| Compound | Space group | System | Theory | Remark | HSE06 E_vac − E_VBM at the most stable surface [eV] | Depth of the HSE06 conduction band minimum below the vacuum level [eV] |
|---|---|---|---|---|---|---|
| K2HgSnSe4 | I-42m | (110) surface | HSE06, as a correction to r²SCAN+rVV10 | about 2.2 eV more on a face of like energy | 4.06 | 1.55 |